{"formula": "RbLiMgSe₂", "sg": "I-4m2", "xc": "PBEsol+SOC", "calculated smallest direct gap [eV]": 2.508}
{"formula": "Na₂PbBr₄", "sg": "C2/m", "xc": "HSE06", "calculated smallest direct gap [eV]": 3.837}